Calculated properties

Be$_{4}$NiSi in F$\bar{4}$3m, cubic
functional: DFT (PBEsol)
lattice constant a: 5.933 Å